Relaxed structures from a DFT study of Ge on B's site at the B core of the 30° Shockley partial in BAs (F-43m)

They can include metastable forms and reference structures, such as a clean host or a free molecule. Learned potentials proposed many of the starting structures, and made any amorphous part.

The defect in the dipole's cell (As288B287Ge, charge +1), relaxed in r2SCAN:
576
Lattice="18.0959 -16.6167 0.8433 17.1672 16.6167 -0.6945 0 0 13.5337" pbc="T T T"
As 10.554 7.947 -0.266
B 12.53 8.63 -0.168
B 24.255 8.642 -0.212
B 14.577 3.105 -0.057
As 14.527 5.176 -0.113
As 20.394 5.179 -0.093
B 16.482 5.865 -0.091
B 22.332 5.878 -0.138
As 16.465 7.936 -0.104
As 22.316 7.939 -0.147
B 18.42 8.624 -0.1
As 12.55 10.712 -0.147
As 18.426 10.695 -0.077
B 14.526 11.395 -0.085
B 20.378 11.383 -0.096
As 18.504 2.414 -0.02
B 20.438 3.111 -0.047
As 14.579 13.471 -0.017
As 20.405 13.453 -0.041
B 16.553 14.167 0.007
As 16.657 -0.352 0.088
B 12.798 0.333 0.077
B 18.585 0.342 0.066
B 22.64 -2.415 0.218
As 10.905 -0.386 0.152
B 10.939 -2.47 0.256
As 24.707 -5.862 0.379
B 9.051 -5.3 0.401
As 9.053 -3.281 0.397
As 26.688 -3.027 0.416
As 7.089 -5.933 0.499
B 26.684 -5.14 0.471
B 5.177 -2.473 0.608
As 5.229 -0.371 0.741
B 28.74 -2.437 0.757
B 3.347 0.353 0.827
As 34.784 -0.355 0.972
B 32.868 0.355 1.018
As 3.55 2.435 1.007
As 29.063 -0.393 1.06
B 5.554 3.111 1.082
As 5.596 5.189 1.157
B 29.155 3.227 1.277
As 29.161 5.269 1.316
B 7.582 5.853 1.32
As 27.191 2.722 1.429
B 25.246 5.919 1.445
B 9.566 8.656 1.391
As 9.649 2.365 1.499
As 11.565 5.169 1.496
As 23.317 5.198 1.542
As 13.518 7.941 1.541
As 25.237 7.967 1.452
As 21.427 2.422 1.646
B 11.608 3.091 1.564
B 23.353 3.13 1.582
As 17.468 5.174 1.61
B 13.53 5.864 1.558
B 19.415 5.865 1.6
As 19.395 7.932 1.588
B 15.483 8.628 1.583
B 21.341 8.621 1.557
As 15.497 10.703 1.609
As 21.341 10.684 1.576
B 17.46 11.392 1.626
As 8.096 -0.563 1.746
As 25.168 -0.411 1.715
B 21.519 0.351 1.729
As 15.573 2.412 1.661
B 17.517 3.105 1.66
As 17.503 13.466 1.688
B 19.46 14.162 1.678
B 17.756 -13.473 1.844
As 13.745 -0.361 1.803
As 19.589 -0.35 1.762
B 9.905 0.313 1.81
B 15.674 0.342 1.77
As 15.799 -14.17 1.851
As 17.8 -11.402 1.905
B 19.761 -10.715 1.923
As 19.776 -8.643 1.949
B 15.871 -7.938 1.944
As 15.851 -5.873 1.933
B 17.796 -5.184 1.922
As 11.913 -3.142 1.95
As 17.748 -3.114 1.873
B 13.837 -2.432 1.886
B 19.691 -2.422 1.87
B 13.932 -10.679 1.954
As 13.927 -8.623 1.975
B 21.738 -7.961 1.992
As 21.724 -5.888 1.974
B 11.945 -5.209 1.99
B 23.682 -5.205 2.037
As 23.632 -3.14 1.966
B 25.58 -2.427 2.017
As 25.695 -8.665 2.14
B 10.023 -7.977 2.077
As 10.015 -5.928 2.085
B 8.07 -2.569 2.079
As 27.678 -5.861 2.21
B 6.117 -5.252 2.214
Ge 27.195 0.518 2.189
As 6.13 -3.2 2.25
B 29.668 -5.209 2.382
B 6.349 0.317 2.41
As 29.718 -3.134 2.46
B 31.72 -2.445 2.531
As 2.391 -0.361 2.502
B 0.474 0.351 2.551
As 31.932 -0.356 2.712
B 30.053 0.347 2.793
As 6.557 2.385 2.767
As 30.082 2.461 2.922
B 28.173 5.928 3.037
B 8.579 3.028 3.094
As 8.579 5.137 3.058
As 26.202 5.312 3.145
As 10.555 7.949 3.119
B 26.204 3.305 3.159
B 10.555 5.851 3.151
B 22.34 5.875 3.246
As 22.319 7.938 3.236
B 12.53 8.631 3.219
B 24.263 8.632 3.173
As 12.548 10.714 3.243
As 12.619 2.401 3.305
As 24.321 2.456 3.276
B 14.572 3.102 3.329
B 20.446 3.109 3.337
As 14.524 5.174 3.271
As 20.4 5.177 3.29
B 16.48 5.864 3.292
As 16.465 7.936 3.279
B 18.42 8.625 3.283
As 18.429 10.696 3.305
B 14.524 11.395 3.304
B 20.383 11.385 3.286
As 20.419 13.458 3.339
B 18.606 0.343 3.447
B 24.327 0.36 3.418
As 18.51 2.413 3.363
As 14.574 13.471 3.377
B 16.547 14.167 3.398
As 18.708 -14.175 3.524
B 20.682 -13.477 3.549
As 16.675 -0.352 3.467
As 22.443 -0.344 3.475
B 12.74 0.333 3.481
B 14.854 -13.461 3.572
As 14.884 -11.391 3.628
As 20.735 -11.405 3.616
B 16.835 -10.705 3.609
As 16.843 -8.635 3.632
B 18.796 -7.949 3.637
As 18.779 -5.877 3.625
B 14.869 -5.188 3.626
B 20.733 -5.192 3.646
As 14.825 -3.121 3.58
As 20.683 -3.12 3.591
B 10.926 -2.458 3.643
B 16.759 -2.423 3.553
B 22.63 -2.418 3.615
As 10.809 -0.393 3.556
B 22.711 -10.726 3.679
As 11.005 -8.644 3.745
As 22.731 -8.644 3.701
B 12.947 -7.946 3.68
As 12.931 -5.886 3.671
B 24.706 -7.959 3.798
As 24.707 -5.864 3.765
B 9.027 -5.236 3.79
As 9.015 -3.17 3.789
As 26.692 -3.039 3.806
As 7.087 -5.929 3.883
B 26.685 -5.146 3.854
B 5.207 -2.477 3.988
B 28.736 -2.402 4.14
As 5.346 -0.391 4.099
B 3.419 0.343 4.181
B 27.221 0.554 4.291
As 34.766 -0.356 4.384
B 32.85 0.355 4.441
As 3.563 2.429 4.381
As 29.02 -0.332 4.465
B 5.561 3.105 4.455
As 5.6 5.186 4.535
B 29.14 3.195 4.653
As 29.148 5.243 4.698
B 7.584 5.851 4.702
As 27.211 2.546 4.76
B 9.566 8.658 4.776
As 9.623 2.355 4.888
B 11.595 3.082 4.949
As 11.559 5.163 4.88
As 23.315 5.198 4.934
B 13.527 5.859 4.942
B 25.242 5.929 4.865
As 13.518 7.937 4.924
As 25.235 7.973 4.857
B 21.34 8.62 4.94
As 15.576 2.412 5.041
As 21.423 2.421 5.039
B 17.519 3.105 5.041
B 23.351 3.129 4.977
As 17.469 5.174 4.992
B 19.415 5.865 4.981
As 19.394 7.931 4.97
B 15.484 8.625 4.966
As 15.5 10.699 4.991
As 21.338 10.681 4.96
B 17.463 11.39 5.007
As 25.484 -0.299 5.058
B 15.685 0.341 5.14
B 21.492 0.349 5.15
As 17.51 13.464 5.067
B 19.468 14.161 5.056
As 15.793 -14.17 5.246
B 17.752 -13.471 5.233
As 13.762 -0.36 5.167
As 19.573 -0.351 5.169
B 9.797 0.301 5.246
As 17.799 -11.399 5.292
B 13.921 -10.692 5.338
B 19.762 -10.71 5.309
As 19.779 -8.636 5.334
B 15.867 -7.943 5.329
As 15.848 -5.876 5.319
B 17.793 -5.186 5.308
As 11.917 -3.143 5.326
As 17.745 -3.116 5.26
As 23.669 -3.09 5.349
B 13.841 -2.432 5.264
B 19.686 -2.423 5.26
As 13.922 -8.631 5.359
B 21.744 -7.95 5.377
As 10.017 -5.93 5.449
As 21.737 -5.871 5.358
B 11.947 -5.21 5.368
B 23.703 -5.173 5.42
B 25.638 -2.36 5.399
As 25.695 -8.665 5.524
B 10.022 -7.977 5.451
B 8.043 -2.562 5.546
As 27.675 -5.857 5.597
B 6.112 -5.258 5.601
As 6.117 -3.209 5.649
B 29.66 -5.194 5.767
As 29.699 -3.111 5.851
B 31.7 -2.436 5.92
As 8.036 -0.558 5.91
As 2.424 -0.361 5.863
B 6.236 0.336 5.85
B 0.509 0.351 5.917
As 31.837 -0.345 6.121
B 29.9 0.383 6.222
As 6.532 2.397 6.162
As 30.046 2.467 6.322
As 8.575 5.139 6.444
B 28.173 5.915 6.419
B 8.569 3.033 6.481
B 26.255 3.143 6.532
As 26.235 5.219 6.518
B 10.553 5.851 6.535
As 10.555 7.948 6.501
B 22.332 5.877 6.63
As 22.315 7.939 6.62
B 12.53 8.631 6.599
B 24.254 8.644 6.557
As 12.549 10.714 6.62
As 12.628 2.403 6.684
As 18.504 2.413 6.747
As 24.34 2.446 6.661
B 14.577 3.105 6.709
B 20.439 3.111 6.722
As 14.527 5.175 6.653
As 20.394 5.179 6.675
B 16.482 5.865 6.675
As 16.465 7.936 6.662
B 18.42 8.624 6.666
As 18.427 10.694 6.69
B 14.527 11.395 6.682
B 20.378 11.382 6.67
As 20.406 13.453 6.725
As 22.54 -0.339 6.83
B 12.797 0.333 6.843
B 18.583 0.342 6.837
B 24.486 0.383 6.763
As 14.579 13.469 6.751
B 16.554 14.166 6.774
As 18.719 -14.175 6.903
B 20.691 -13.478 6.927
B 16.753 -2.424 6.938
As 10.905 -0.386 6.918
As 16.655 -0.353 6.856
B 14.835 -13.466 6.962
As 14.877 -11.396 7.014
As 20.739 -11.405 6.997
B 16.83 -10.707 6.993
As 16.842 -8.636 7.016
B 18.797 -7.946 7.021
As 18.784 -5.874 7.008
B 14.864 -5.19 7.01
B 20.739 -5.184 7.029
As 14.819 -3.121 6.964
As 20.694 -3.111 6.972
B 10.939 -2.47 7.022
B 22.647 -2.41 6.995
B 22.715 -10.727 7.06
As 10.998 -8.646 7.128
As 22.734 -8.643 7.083
B 12.941 -7.951 7.064
As 12.924 -5.888 7.055
As 24.709 -5.857 7.149
B 24.707 -7.955 7.181
B 9.05 -5.3 7.168
B 26.682 -5.135 7.241
As 9.053 -3.28 7.163
As 26.688 -3.023 7.196
As 7.088 -5.931 7.266
B 5.178 -2.472 7.373
B 28.711 -2.376 7.541
As 5.232 -0.371 7.507
B 3.351 0.353 7.593
As 34.79 -0.356 7.74
B 32.878 0.354 7.79
As 3.551 2.436 7.773
B 5.555 3.112 7.849
As 28.862 -0.296 7.923
As 5.597 5.19 7.923
B 29.117 3.189 8.061
As 29.141 5.238 8.089
B 7.582 5.854 8.087
B 25.244 5.924 8.214
As 25.235 7.97 8.219
B 9.567 8.658 8.158
As 9.649 2.365 8.265
As 27.182 2.53 8.257
B 11.608 3.091 8.331
As 11.565 5.169 8.262
As 23.316 5.199 8.309
B 13.53 5.863 8.324
As 13.519 7.94 8.306
B 15.484 8.627 8.349
B 21.34 8.622 8.323
As 21.341 10.684 8.342
As 15.572 2.412 8.428
As 21.427 2.423 8.414
B 17.515 3.105 8.426
B 23.351 3.133 8.353
As 17.467 5.175 8.377
B 19.413 5.866 8.366
As 19.394 7.933 8.354
As 15.498 10.701 8.374
B 17.461 11.391 8.392
B 19.462 14.162 8.444
As 8.096 -0.563 8.513
As 19.589 -0.35 8.529
As 25.394 -0.294 8.527
B 15.671 0.342 8.537
B 21.519 0.351 8.5
As 17.506 13.464 8.453
As 15.802 -14.171 8.62
B 17.758 -13.471 8.611
As 17.747 -3.115 8.64
B 19.691 -2.421 8.638
As 13.743 -0.361 8.57
B 9.905 0.314 8.576
As 17.802 -11.4 8.673
B 13.916 -10.695 8.724
B 19.764 -10.711 8.69
As 13.92 -8.633 8.742
As 19.78 -8.637 8.716
B 15.866 -7.943 8.712
As 15.849 -5.876 8.7
As 21.736 -5.872 8.741
B 17.795 -5.185 8.689
As 11.912 -3.143 8.716
As 23.663 -3.095 8.735
B 13.836 -2.432 8.652
B 10.021 -7.976 8.844
B 21.744 -7.951 8.759
B 11.945 -5.209 8.757
B 23.699 -5.175 8.804
B 8.07 -2.568 8.845
B 25.617 -2.358 8.792
As 25.696 -8.663 8.907
As 10.014 -5.928 8.852
B 27.166 0.575 8.941
As 27.679 -5.858 8.976
B 6.116 -5.25 8.98
As 6.13 -3.199 9.017
B 29.667 -5.198 9.142
As 29.712 -3.117 9.215
B 6.35 0.317 9.178
B 31.717 -2.442 9.292
As 2.396 -0.361 9.267
B 0.483 0.351 9.314
As 31.916 -0.355 9.459
B 30.038 0.35 9.535
As 6.558 2.386 9.534
As 30.087 2.456 9.689
As 8.58 5.137 9.824
B 28.167 5.928 9.8
B 8.579 3.028 9.86
B 26.204 3.295 9.903
As 26.204 5.3 9.897
B 10.555 5.851 9.918
As 10.555 7.948 9.884
B 24.26 8.638 9.936
As 24.322 2.462 10.045
As 14.524 5.175 10.037
B 22.336 5.879 10.01
As 16.464 7.936 10.046
As 22.317 7.941 10.002
B 12.531 8.631 9.982
As 12.549 10.713 10.002
As 12.619 2.402 10.072
As 18.508 2.414 10.128
B 14.572 3.102 10.096
B 20.442 3.111 10.101
As 20.397 5.179 10.056
B 16.48 5.864 10.059
B 18.42 8.625 10.05
As 18.429 10.697 10.072
B 14.525 11.395 10.068
B 20.383 11.386 10.053
As 14.575 13.47 10.135
As 20.42 13.458 10.106
As 16.671 -0.352 10.232
As 22.467 -0.337 10.225
B 12.739 0.333 10.248
B 18.6 0.343 10.209
B 24.353 0.371 10.158
B 16.548 14.166 10.161
As 18.712 -14.175 10.29
B 14.855 -13.461 10.338
B 20.685 -13.476 10.315
As 14.824 -3.121 10.346
B 16.757 -2.423 10.318
As 10.808 -0.393 10.323
As 14.884 -11.393 10.393
As 20.737 -11.403 10.383
B 16.834 -10.704 10.375
B 22.712 -10.724 10.446
As 16.843 -8.634 10.399
B 12.944 -7.948 10.446
B 18.797 -7.946 10.403
As 12.93 -5.887 10.437
As 18.782 -5.875 10.391
B 14.868 -5.189 10.392
B 20.736 -5.186 10.412
As 20.688 -3.114 10.355
B 10.925 -2.458 10.41
B 22.635 -2.407 10.378
As 11.004 -8.645 10.51
As 22.734 -8.641 10.467
As 24.712 -5.857 10.53
B 24.708 -7.954 10.564
As 7.086 -5.925 10.648
B 9.026 -5.235 10.557
B 26.689 -5.141 10.619
As 9.014 -3.169 10.556
As 26.703 -3.034 10.566
B 5.207 -2.477 10.755
B 27.232 0.57 10.77
B 28.74 -2.397 10.9
As 5.346 -0.39 10.867
B 3.42 0.343 10.949
As 34.771 -0.356 11.139
As 3.564 2.429 11.148
As 28.996 -0.32 11.166
B 32.858 0.354 11.182
B 5.561 3.105 11.221
As 5.601 5.186 11.301
B 29.138 3.201 11.404
As 27.216 2.525 11.474
As 29.148 5.246 11.458
B 7.584 5.851 11.468
B 9.567 8.657 11.542
As 11.559 5.164 11.647
B 25.238 5.938 11.609
As 25.233 7.978 11.615
As 9.623 2.355 11.656
B 11.595 3.082 11.717
B 23.344 3.136 11.735
As 23.312 5.203 11.697
B 13.527 5.86 11.709
B 19.414 5.865 11.748
As 13.517 7.938 11.69
As 19.394 7.932 11.737
B 15.483 8.625 11.733
B 21.339 8.62 11.707
As 21.338 10.681 11.728
As 25.517 -0.283 11.774
As 15.575 2.412 11.808
As 21.419 2.425 11.801
B 17.518 3.105 11.808
As 17.468 5.175 11.759
As 15.499 10.7 11.757
B 17.462 11.391 11.774
As 17.508 13.464 11.833
B 19.467 14.161 11.823
As 13.762 -0.36 11.934
As 19.568 -0.35 11.924
B 15.684 0.342 11.906
B 21.483 0.352 11.889
As 15.798 -14.17 12.006
B 17.756 -13.47 11.998
As 17.744 -3.116 12.024
B 13.84 -2.432 12.03
B 19.685 -2.422 12.021
B 9.797 0.301 12.014
As 17.801 -11.399 12.056
B 13.922 -10.69 12.102
B 19.763 -10.709 12.075
As 13.923 -8.63 12.124
As 19.78 -8.635 12.099
B 15.867 -7.942 12.095
B 21.745 -7.949 12.142
As 15.849 -5.875 12.085
As 21.738 -5.869 12.123
B 11.947 -5.209 12.134
B 17.793 -5.185 12.073
As 11.916 -3.143 12.092
As 23.674 -3.085 12.109
B 25.641 -2.348 12.15
B 10.021 -7.975 12.214
As 10.017 -5.928 12.215
B 23.705 -5.17 12.184
As 25.696 -8.666 12.289
B 8.043 -2.562 12.313
As 27.676 -5.86 12.36
B 6.112 -5.257 12.369
As 6.116 -3.209 12.417
B 29.665 -5.206 12.525
As 29.711 -3.13 12.594
As 2.421 -0.361 12.63
B 6.235 0.335 12.618
B 31.705 -2.44 12.679
As 8.036 -0.559 12.679
B 0.504 0.351 12.68
As 31.855 -0.345 12.851
B 29.93 0.394 12.9
As 6.531 2.397 12.929
As 30.052 2.476 13.067
B 8.569 3.033 13.248
B 26.24 3.168 13.23
As 8.574 5.138 13.21
B 28.176 5.922 13.177
As 26.228 5.24 13.257
B 10.553 5.851 13.302
As 24.334 2.45 13.416
B 24.448 0.385 13.46
As 12.628 2.403 13.452
As 22.508 -0.339 13.564
As 18.718 -14.175 13.669
B 14.841 -13.463 13.722
B 20.691 -13.479 13.694
As 14.819 -3.12 13.731
As 20.689 -3.114 13.734
B 16.754 -2.423 13.704
As 14.88 -11.391 13.776
As 20.738 -11.406 13.763
B 16.833 -10.706 13.758
B 22.714 -10.729 13.827
As 16.843 -8.634 13.782
As 22.733 -8.645 13.849
B 12.943 -7.948 13.829
B 18.797 -7.947 13.786
As 12.925 -5.886 13.821
As 18.782 -5.875 13.773
B 14.865 -5.188 13.776
B 20.737 -5.188 13.794
As 10.999 -8.64 13.892
B 24.707 -7.958 13.946
